Computed values

The reaction HfCp(NMe2)3 → Hf(C5H5)(NMe2)2* + NMe2* (HfCp(NMe2)3 = (cyclopentadienyl)tris(dimethylamido)hafnium) at a full inhibitor layer of benzaldehyde (bound by benzaldehyde → C7H5O* + ½ H2; 2.5 per nm²), less one molecule per cell, on Ru (0001), bare (supercell area 1.57 nm², p_gas = 10 Pa) was studied in transition-state theory on r2SCAN+rVV10 (remark: not checked against measurements; with estimated vibrations), where its log10 of the first-order pre-exponential factor for reaction of the adsorbed species in s⁻¹ at 250 °C equals 8.4 and its log10 of the rate constant from the adsorbed state in s⁻¹ at 250 °C equals -8.7.